Task: estimate the r2SCAN molecular dynamics result for the recoil ejection of WH from the surface of clean W(110) + 21.2 H/nm² (kick along the outward normal to the group WH as a whole with ligands that it shared with its neighbours, which has 10 W-W, 3 W-H and 1 H-W bonds to the surface and whose W lies 1.21 Å below the highest atom, 0.85 nm² cell at 0 K, one trajectory after a recoil of 10.95 eV, the departing fragment being the kicked atoms with any ligands that hung on them, less any that have broken away).
Answer: maximum restoring force on the departing fragment 3.84 eV/Å and Δz at F$_{max}$ for the departing fragment 2.31 Å

Q: What does r2SCAN molecular dynamics give for the recoil ejection of Cl from the surface of clean Al(111) + 14.5 Cl/nm² (kick along the outward normal to the Cl atom, which has 1 Cl-Al bond to the surface and is outermost, 0.83 nm² cell at 0 K, one trajectory after a recoil of 4.307 eV, the departing fragment being the kicked atoms with any ligands that hung on them, less any that have broken away)?
A: The maximum restoring force on the departing fragment is 3.14 eV/Å and the Δz at F$_{max}$ for the departing fragment is 1.76 Å.

Task: estimate the r2SCAN molecular dynamics result for the recoil ejection of Hf from the surface of bare a-HfO$_2$ (kick along the outward normal to the Hf atom, which has 5 Hf-O bonds to the surface and lies 1.85 Å below the highest atom, 1.19 nm² cell at 0 K, one trajectory after a recoil of 19.41 eV, the departing fragment being the kicked atoms with any ligands that hung on them, less any that have broken away) (remark: may be off, as the trajectory didn't conserve energy well; a learned potential made the glass).
Answer: maximum restoring force on the departing fragment 7.94 eV/Å and Δz at F$_{max}$ for the departing fragment 1.39 Å